demicheleite-(I) (BiSI) in Pnma, neutral Bi vacancy, 24-atom cell, from the pure elements | r²SCAN+D3(BJ) | formation energy E_f: 3.3 eV
Ta11Nb in C2/m, No. 12, neutral tantalum vacancy defect (site 3 of 5), 36-atom cell, Ta-rich | PET-MAD-S 1.6 (machine-learned potential) | formation energy E_f: 2.9 eV
Ti4GaAlN2 in P-6m2, No. 187, neutral titanium vacancy defect (site 2 of 2), 32-atom cell, from the pure elements | PET-OMat-S (machine-learned potential) | formation energy E_f: 3.4 eV
Mg3CuAl3Ge2 in P31m, neutral Ge-on-Mg antisite, 27-atom cell, from the pure elements | PET-MAD-S 1.6 (machine-learned potential) | formation energy E_f: 1.2 eV
Sc4PdNi2Cu in R-3m, neutral Pd vacancy, 32-atom cell, from the pure elements | r²SCAN | formation energy E_f: 2.2 eV
Ca2Zn3InGa4 in P-4m2, neutral Ca vacancy, 30-atom cell, from the pure elements | PET-OMAD-S (machine-learned potential) | formation energy E_f: 2.8 eV
Mg4Ta3TiN8 in R-3m, No. 166, neutral tantalum vacancy defect, 32-atom cell, from the pure elements | r²SCAN+SOC (remark: doubtful: it includes the strain energy of another functional's geometry) | formation energy E_f: 4.3 eV
TiTaIr2Co4 in Pmm2, No. 25, neutral tantalum on the titanium site, 32-atom cell, from the pure elements | r²SCAN+rVV10 | formation energy E_f: 0.2 eV
V3W5 in P4/mmm, No. 123, neutral vanadium on the tungsten site (next to 5 V and 9 W), 32-atom cell, V-rich | HSE (remark: doubtful: it includes the strain energy of another functional's geometry) | formation energy E_f: 0.0 eV
Ga2AlN2As in Pm, neutral Al-on-Ga antisite (site 3 of 4), 24-atom cell, from the pure elements | GGA-PBEsol | formation energy E_f: -1.0 eV
Al2Te3 in I4_1md, No. 109, neutral tellurium vacancy defect (3-fold site), 40-atom cell, Te-rich | LDA | formation energy E_f: 2.4 eV
RbLuO2 in P6_3/mmc, No. 194, neutral lithium in an interstitial position, 32-atom cell, from the pure elements | MACE-MPA-0 (machine-learned potential) | formation energy E_f: 0.7 eV